DFT results

Compound & Space group & Case & Functional & Result \\
\hline
BiFe2GdO6 & No. 26 & gap: HSE06, wavelength: 589, thickness: 500 & an independent-particle absorption spectrum (r²SCAN, shifted to HSE06's gap) & calculated height of the onset of absorption above the band gap 0.07 eV; refractive index at 589 nm 2.53; birefringence at 589 nm 0.026 \\
lithium metaborate & No. 166 & gap: HSE06, wavelength: 589, thickness: 500 & an independent-particle absorption spectrum (r²SCAN, shifted to HSE06's gap) & calculated height of the onset of absorption above the band gap 1.04 eV; refractive index at 589 nm 1.59; birefringence at 589 nm 0.270 \\
Cr2FO4 & No. 85 & gap: HSE06, wavelength: 193, thickness: 500 & an independent-particle absorption spectrum (r²SCAN, shifted to HSE06's gap) & calculated height of the onset of absorption above the band gap 0.03 eV; refractive index at 193 nm 1.92; birefringence at 193 nm 0.179 \\
GaHIP & No. 156 & - & an independent-particle absorption spectrum (r²SCAN, shifted to HSE06's gap) & calculated height of the onset of absorption above the band gap 1.31 eV; birefringence at 589 nm 0.040; refractive index at 589 nm 2.56 \\
CdCu2S3SeSi & No. 8 & - & an independent-particle absorption spectrum (r²SCAN, shifted to HSE06's gap) & calculated height of the onset of absorption above the band gap 0.08 eV; birefringence at 589 nm 0.080; refractive index at 589 nm 2.78 \\
La5Mo2O12 & No. 5 & - & r²SCAN+U & calculated height of the onset of absorption above the band gap 0.11 eV; birefringence at 589 nm 0.189; refractive index at 589 nm 2.29 \\
O9Ta2V4 & No. 165 & - & r²SCAN+U & calculated height of the onset of absorption above the band gap 0.10 eV; birefringence at 589 nm 1.249; refractive index at 589 nm 3.00 \\
Cl8S3SeSn2Zn4 & No. 13 & gap: HSE06, wavelength: 589, thickness: 500 & an independent-particle absorption spectrum (r²SCAN, shifted to HSE06's gap) & calculated height of the onset of absorption above the band gap 0.40 eV; refractive index at 589 nm 2.04; birefringence at 589 nm 0.023 \\
SeTe4Zn5 & No. 156 & - & an independent-particle absorption spectrum (r²SCAN, shifted to HSE06's gap) & calculated height of the onset of absorption above the band gap 0.47 eV; birefringence at 589 nm 0.069; refractive index at 589 nm 2.87 \\
O4Pb2Ti & No. 135 & - & an independent-particle absorption spectrum (r²SCAN, shifted to HSE06's gap) & calculated height of the onset of absorption above the band gap 0.36 eV; birefringence at 589 nm 0.036; refractive index at 589 nm 2.52 \\
nickelic oxide & No. 148 & gap: HSE06, wavelength: 589, thickness: 500 & an independent-particle absorption spectrum (r²SCAN+U, shifted to HSE06's gap) & calculated height of the onset of absorption above the band gap 0.06 eV; refractive index at 589 nm 4.66; birefringence at 589 nm 0.105 \\
Ag2CdGeSe2Te2 & No. 5 & - & an independent-particle absorption spectrum (r²SCAN, shifted to HSE06's gap) & calculated height of the onset of absorption above the band gap 0.05 eV; birefringence at 589 nm 0.837; refractive index at 589 nm 3.19 \\
CsNbO13Ti3Zr2 & No. 2 & gap: HSE06, wavelength: 589, thickness: 500 & an independent-particle absorption spectrum (r²SCAN, shifted to HSE06's gap) & calculated height of the onset of absorption above the band gap 0.14 eV; refractive index at 589 nm 1.90; birefringence at 589 nm 0.192 \\
Ca2AgO3 & P-1 & - & an independent-particle absorption spectrum (r²SCAN, shifted to HSE06's gap) & calculated height of the onset of absorption above the band gap 0.08 eV; birefringence at 589 nm 1.183; refractive index at 589 nm 2.01 \\
As2I12Mg3 & No. 10 & - & an independent-particle absorption spectrum (r²SCAN, shifted to HSE06's gap) & calculated height of the onset of absorption above the band gap 0.21 eV; birefringence at 589 nm 0.229; refractive index at 589 nm 2.54 \\
GdNiO3 & Pnma & gap: HSE06, wavelength: 633, thickness: 200 & an independent-particle absorption spectrum (r²SCAN+U, shifted to HSE06's gap) & calculated height of the onset of absorption above the band gap 0.30 eV; refractive index at 633 nm 2.34; birefringence at 633 nm 0.184 \\
Cu2CdSiTe2Se2 & Fmm2 & - & an independent-particle absorption spectrum (r²SCAN, shifted to HSE06's gap) & calculated height of the onset of absorption above the band gap 0.13 eV; birefringence at 589 nm 0.149; refractive index at 589 nm 3.31 \\